Simulation summary

When the (010) surface of ScHf2Zr3N6 (C2/m) (4.8 Å film) is calculated with HISS, the work function φ is 3.16 eV.
When the (110) facet of Al2CuPt3 (P4/mmm, No. 123) (8.0 Å thick film) is calculated with r²SCAN, the work function φ is 4.97 eV.
We ran r²SCAN on the (101) surface of Mg4ZnIn5 (P4/mmm) (9.4 Å film) and found that its work function φ is 3.91 eV.
We ran HSE06 on the (0001) facet of Al3Zn4 (P6_3/m, No. 176) (11.5 Å thick film) and found that its work function φ is 3.94 eV.